compound; space group; method; remark; energy of mixing from Hf3Nb5N8 and Hf3Nb5C8 in the Amm2 structure [meV/atom]
Hf₃Nb₅C₂N₆; Amm2, #38; DFT-PBE; doubtful: the cell and its end members may not have kept one structure; -21.44